monoclinic S2 Sc3 Te2 (space group C2/m, No. 12) by r²SCAN → RMS atomic displacement (Sc, a axis, 298 K) 0.094 Å, rms vibrational amplitude of Sc in the b direction at 298 K 0.094 Å, rms thermal displacement of Sc atoms parallel to c at 298 K 0.093 Å, RMS atomic displacement (Te, a axis, 298 K) 0.090 Å, rms vibrational amplitude of Te in the b direction at 298 K 0.096 Å, rms thermal displacement of Te atoms parallel to c at 298 K 0.082 Å
PrZn2 (space group Imma) by r²SCAN → RMS atomic displacement (Pr, a axis, 298 K) 0.101 Å, rms vibrational amplitude of Pr in the b direction at 298 K 0.102 Å, rms thermal displacement of Pr atoms parallel to c at 298 K 0.110 Å, RMS atomic displacement (Zn, a axis, 298 K) 0.101 Å, rms vibrational amplitude of Zn in the b direction at 298 K 0.120 Å, rms thermal displacement of Zn atoms parallel to c at 298 K 0.104 Å
Nb3B4 (space group Immm) by r²SCAN → RMS atomic displacement (Nb, a axis, 298 K) 0.044 Å, rms vibrational amplitude of Nb in the b direction at 298 K 0.046 Å, rms thermal displacement of Nb atoms parallel to c at 298 K 0.044 Å, RMS atomic displacement (B, a axis, 298 K) 0.059 Å, rms vibrational amplitude of B in the b direction at 298 K 0.061 Å, rms thermal displacement of B atoms parallel to c at 298 K 0.061 Å
tetragonal V-Pt compound VPt (space group P4/mmm, No. 123) by r²SCAN → rms thermal displacement of V atoms parallel to c at 298 K 0.057 Å, u_rms,⊥c(V, 298 K) 0.066 Å, rms thermal displacement of Pt atoms parallel to c at 298 K 0.070 Å, u_rms,⊥c(Pt, 298 K) 0.051 Å
monoclinic calcium scandium molybdenum oxide Ca₂ScMoO₆ (space group P2₁/c, No. 14) by r2SCAN+U → RMS atomic displacement (Mo, a axis, 298 K) 0.055 Å, rms vibrational amplitude of Mo in the b direction at 298 K 0.055 Å, rms thermal displacement of Mo atoms parallel to c at 298 K 0.054 Å, RMS atomic displacement (O, a axis, 298 K) 0.081 Å, rms vibrational amplitude of O in the b direction at 298 K 0.082 Å, rms thermal displacement of O atoms parallel to c at 298 K 0.083 Å
hexagonal silver gold aluminum oxide AgAuAl₂O₄ (space group P-6m2, No. 187) by r²SCAN → rms thermal displacement of Ag atoms parallel to c at 298 K 0.062 Å, u_rms,⊥c(Ag, 298 K) 0.083 Å, rms thermal displacement of Au atoms parallel to c at 298 K 0.060 Å, u_rms,⊥c(Au, 298 K) 0.069 Å, rms thermal displacement of Al atoms parallel to c at 298 K 0.066 Å, u_rms,⊥c(Al, 298 K) 0.058 Å
orthorhombic thallium lead iodide Tl₄PbI₆ (space group Pbam, No. 55) by r2SCAN+rVV10 → RMS atomic displacement (I, a axis, 298 K) 0.166 Å, rms vibrational amplitude of I in the b direction at 298 K 0.156 Å, rms thermal displacement of I atoms parallel to c at 298 K 0.150 Å
hexagonal C1 K1 O5 Pu1 (space group P6₃/mmc, No. 194) by r²SCAN → rms thermal displacement of O atoms parallel to c at 298 K 0.142 Å, u_rms,⊥c(O, 298 K) 0.104 Å
Ni2FeAsO6 (space group R3) by r2SCAN+U → rms thermal displacement of Ni atoms parallel to c at 298 K 0.064 Å, u_rms,⊥c(Ni, 298 K) 0.060 Å, rms thermal displacement of Fe atoms parallel to c at 298 K 0.064 Å, u_rms,⊥c(Fe, 298 K) 0.062 Å, rms thermal displacement of As atoms parallel to c at 298 K 0.053 Å, u_rms,⊥c(As, 298 K) 0.051 Å
monoclinic calcium manganese oxide Ca₂Mn₃O₈ (space group C2/m, No. 12) by r2SCAN+U → RMS atomic displacement (O, a axis, 298 K) 0.074 Å, rms vibrational amplitude of O in the b direction at 298 K 0.074 Å, rms thermal displacement of O atoms parallel to c at 298 K 0.073 Å
hexagonal lanthanum hydroxide (space group P6₃/m, No. 176) by r²SCAN → rms thermal displacement of La atoms parallel to c at 298 K 0.078 Å, u_rms,⊥c(La, 298 K) 0.091 Å, rms thermal displacement of O atoms parallel to c at 298 K 0.119 Å, u_rms,⊥c(O, 298 K) 0.111 Å, rms thermal displacement of H atoms parallel to c at 298 K 0.281 Å, u_rms,⊥c(H, 298 K) 0.171 Å
trigonal barium metatantalate (space group P-31m, No. 162) by r²SCAN → rms thermal displacement of Ba atoms parallel to c at 298 K 0.088 Å, u_rms,⊥c(Ba, 298 K) 0.121 Å, rms thermal displacement of Ta atoms parallel to c at 298 K 0.115 Å, u_rms,⊥c(Ta, 298 K) 0.072 Å, rms thermal displacement of O atoms parallel to c at 298 K 0.106 Å, u_rms,⊥c(O, 298 K) 0.101 Å
monoclinic Ag1 O6 Te1 Ti1 (space group C2/c, No. 15) by r²SCAN → RMS atomic displacement (Ag, a axis, 298 K) 0.080 Å, rms vibrational amplitude of Ag in the b direction at 298 K 0.095 Å, rms thermal displacement of Ag atoms parallel to c at 298 K 0.082 Å, RMS atomic displacement (Ti, a axis, 298 K) 0.072 Å, rms vibrational amplitude of Ti in the b direction at 298 K 0.073 Å, rms thermal displacement of Ti atoms parallel to c at 298 K 0.102 Å
rhombohedral Ga1 Si1 Te1 (space group R-3m, No. 166) by r2SCAN+rVV10 → rms thermal displacement of Ga atoms parallel to c at 298 K 0.113 Å, u_rms,⊥c(Ga, 298 K) 0.113 Å, rms thermal displacement of Si atoms parallel to c at 298 K 0.108 Å, u_rms,⊥c(Si, 298 K) 0.099 Å, rms thermal displacement of Te atoms parallel to c at 298 K 0.121 Å, u_rms,⊥c(Te, 298 K) 0.105 Å
hexagonal scandium indium oxide ScInO₃ (space group P6₃/mmc, No. 194) by r²SCAN → rms thermal displacement of Sc atoms parallel to c at 298 K 0.070 Å, u_rms,⊥c(Sc, 298 K) 0.064 Å, rms thermal displacement of In atoms parallel to c at 298 K 0.079 Å, u_rms,⊥c(In, 298 K) 0.063 Å, rms thermal displacement of O atoms parallel to c at 298 K 0.080 Å, u_rms,⊥c(O, 298 K) 0.078 Å
orthorhombic calcium rhodium boride CaRh₂B₂ (space group Fddd, No. 70) by r²SCAN → RMS atomic displacement (B, a axis, 298 K) 0.095 Å, rms vibrational amplitude of B in the b direction at 298 K 0.078 Å, rms thermal displacement of B atoms parallel to c at 298 K 0.081 Å